Calculated properties

[r2SCAN] BaNi3Ge2 (C2/m): ħω_p = 2.82 eV, √⟨v_F²⟩ = 3.00 ×10⁵ m/s, product of electrical resistivity ρ and carrier mean free path λ = 20.2 ×10⁻¹⁶ Ω m², min. plasma freq. = 1.86 eV, max. plasma freq. = 3.68 eV, product of resistivity and electron mean free path along the most favourable axis = 13.4 ×10⁻¹⁶ Ω m²